Calculated properties

Calculations on a film with its surfaces parallel to the (100) planes of CaPd2InGa (thickness ≈ 9 Å, indices referred to the ordered cell) with HSE12 yield a calculated VBM–CBM gap of 0.00 eV. With DFT (PBEsol), we obtain for Sc4RhCu2Ga [R-3m, no. 166] a second-order elastic constant C33 of 196.3 GPa, a second-order elastic constant C44 of 43.81 GPa, a Poisson's ratio (Hill) of 0.308, a speed of sound (longitudinal, polycrystalline) of 5.356 km s⁻¹, a transverse wave speed c_T in a polycrystalline solid of 2.823 km s⁻¹ and a Debye temperature from elastic constants of 366.3 K. Calculations on a neutral Mg-on-Ge antisite (4-fold site) in Sr2Mg4InGe3 [P-4m2] (30-atom cell) with HLE17 yield a density of states within about 0.4 eV of the Fermi energy of 0.255 states/eV per atom. Calculations on neutral H at an interstitial site in Sc4In3N7 [Imm2, no. 44] (28 atoms per supercell) with optB88-vdW (remark: doubtful) yield a total spin moment m_s of the cell of 0.032 μB and a maximum local spin moment of 0.006 μB. With DFT-LDA, we obtain for a Cs2ZnSnTe4(100) slab [I-42m, no. 121] (d_slab = 9.0 Å) (remark: doubtful: it includes the strain energy of another functional's geometry) a surface energy per unit area of 0.23 J/m2. Calculations on MnFe3Te4 [P-43m, no. 215] with AM05 (remark: not the ground state) yield a magnetization M of 0.83 μB per atom. With N12, we obtain for a NiPtBi2(11-20) slab [P-3m1, no. 164] (d_slab = 6.4 Å) (remark: doubtful: it includes the strain energy of another functional's geometry) a surface energy per unit area of 0.79 J/m2. With HSE06 hybrid DFT, we obtain for a neutral Ta monovacancy in Ta2PdC [R-3m, no. 166] (relative to the pure elements, supercell of 28 atoms) (remark: doubtful: it includes the strain energy of another functional's geometry) a formation energy of 3.27 eV. Calculations on a neutral Ru-on-vanadium antisite defect in VRu3Si2 [P4/mmm, no. 123] (relative to the pure elements, supercell of 24 atoms) with DFT (PBEsol) yield a formation energy of 0.88 eV. Calculations on the (101) surface of Nb2Co [I4/mcm] (5.7 Å film) with r2SCAN meta-GGA yield a density of states within about 0.2 eV of the Fermi energy of 1.184 states/eV per atom. With DFT (PBEsol), we obtain for LaCo2P2 [P4/nmm, no. 129] a calculated VBM–CBM gap of 0.00 eV. In the lab, LaCo2P2 (I4/mmm) shows a band gap of 0 eV (a metal, no gap). With HSE06 hybrid DFT, we obtain for S at the Se position (site 3 of 3) in ZrMoSe3Te [P3m1, no. 156] (1/12 substitution) a density of states within about 0.4 eV of the Fermi energy of 0.258 states/eV per atom. With r2SCAN meta-GGA, we obtain for the neutral S self-interstitial in HfGaS [P4/nmm, no. 129] (48 atoms per supercell) a maximum change in position of a host atom of 1.700 Å. With r²SCAN+SOC, we obtain for Hf at the Zr position in Zr3Zn3N [Fd-3m, no. 227] (1/12 substitution) (remark: doubtful: it includes the strain energy of another functional's geometry) an energy of substitution of 0.14 eV. Calculations on Te at the S position in gallium monosulfide [R-3m, no. 166] (1/26 substitution) with MS-PBEl (remark: doubtful: it includes the strain energy of another functional's geometry) yield an energy of substitution of 0.74 eV. Calculations on a neutral Sn monovacancy in SrAu4Sn [F-43m, no. 216] (relative to the pure elements, supercell of 24 atoms) with DFT (PBEsol) (remark: doubtful) yield a formation energy of 0.59 eV. Calculations on P substituting for N (5-fold site) in K2BC3N3 [Fdd2] (1 in 12) with optB88-vdW (remark: doubtful: it includes the strain energy of another functional's geometry) yield an energy of substitution of 2.16 eV. Calculations on the (100) surface of Ti2PtNi2 [P4/mbm] (13.4 Å film) with DFT (PBEsol) yield a density of states within about 0.2 eV of the Fermi energy of 0.721 states/eV per atom. Calculations on Ti4CrPd3 [P4/mmm, no. 123] with r2SCAN meta-GGA yield a density of states within about 0.2 eV of the Fermi energy of 1.170 states/eV per atom, a shear modulus (VRH average) of 33.21 GPa, a Young's modulus (Voigt–Reuss–Hill average) of 93.42 GPa, a second-order elastic constant C11 of 185.4 GPa, a second-order elastic constant C12 of 147.3 GPa and a second-order elastic constant C13 of 159.7 GPa. Calculations on MgZrRh [Pnma] with DFT (PBEsol) yield a min. optical phonon freq. at Γ (imag. as negative) of 68.00 cm⁻¹. Calculations on MnNiGe [Cmcm, no. 63] with DFT (PBEsol) yield a density of states within about 0.4 eV of the Fermi energy of 0.688 states/eV per atom, a near-E_F spin polarization of -16.17 % and a maximum local spin moment of 2.602 μB. With r2SCAN meta-GGA, we obtain for Au3In4Bi3 [P3m1, no. 156] an a of 4.492 Å, a unit-cell parameter c of 15.46 Å, a density of 10.31 g cm⁻³, a nearest-neighbor distance averaged over all atoms of 2.850 Å and a shortest interatomic distance d_min of 2.741 Å. With HSE06 hybrid DFT, we obtain for neutral O at an interstitial site in ordered In0.25Ga0.375Al0.375Sb [P1, no. 1] (32 atoms per supercell) a calculated largest E_g near the Fermi energy of 0.790 eV and a calculated HOMO-LUMO gap of 0.790 eV. Calculations on a NiHfAs2(100) slab [P4/nmm, no. 129] (d_slab = 3.8 Å) with r2SCAN meta-GGA yield a density of states within about 0.2 eV of the Fermi energy of 0.663 states/eV per atom. Calculations on Cr at the Cu position in stannite copper cadmium tin selenide (1/10 substitution) with r2SCAN meta-GGA yield an a of 5.870 Å, a unit-cell parameter c of 11.54 Å, an average distance from the dopant site to its 4 nearest neighbors of 2.548 Å and a change in average atomic volume of 1.101 %. Calculations on B5P2AsSb2 [Imm2, no. 44] with PET-OMAD-S+D3(BJ) (machine-learned potential) yield a shear modulus (VRH average) of 97.35 GPa, a Young's modulus (Voigt–Reuss–Hill average) of 236.0 GPa, a Poisson's ratio (Hill) of 0.212, an empirically estimated Vickers hardness of 14.70 GPa, a speed of sound (longitudinal, polycrystalline) of 7.164 km s⁻¹ and a transverse wave speed c_T in a polycrystalline solid of 4.330 km s⁻¹. Calculations on the neutral F self-interstitial in NaSrVF6 [P312, no. 149] (27 atoms per supercell) with DFT (PBEsol) yield a total spin moment m_s of the cell of 5 μB and a maximum local spin moment of 1.375 μB. With rVV10, we obtain for a two-dimensional structure of Nb2Se3 [P3m1, no. 156] (N = 3 layers) a density of states within about 0.2 eV of the Fermi energy of 0.515 states/eV per atom. With r²SCAN+SOC, we obtain for Sb at the Ge position in YTaGe [P4/nmm, no. 129] (1/8 substitution) an energy of substitution of 0.10 eV. With r2SCAN meta-GGA, we obtain for Sr6Si2SO [C2/m, no. 12] a compression modulus of 41 GPa. Calculations on an In6P5As(100) slab [C2, no. 5] (d_slab = 12.5 Å) with HSE06 hybrid DFT yield a calculated VBM–CBM gap of 1.63 eV. With N12, we obtain for HfZrMoN3 [P63mc, no. 186] a density of states within about 0.4 eV of the Fermi energy of 0.489 states/eV per atom.